Calculated properties

Formula & System & Functional & Remark & Hf 4f7/2 BE (vs. E$_{vac}$ of the adsorbate-free surface, one-point calibration to experiment) [eV] \\
\hline
clean monoclinic HfO$_{2}$(-111) surface & surface Hf atom (bonded to 6 O, and to N of the adsorbate; 0.8 Å below the adsorbate-free surface's top heavy atom) beside the adsorbed product of the step SiH(NMe2)3 → SiH(NMe2)2* + NMe2*, coverage 0.76 per nm² & PBEsol ΔSCF on r²SCAN+rVV10 geometries & its lab check passed, but had no case like this; its calibration, in a metal, may not carry over; the product may have lower forms; less sure for a transition metal in a compound & 21.01 \\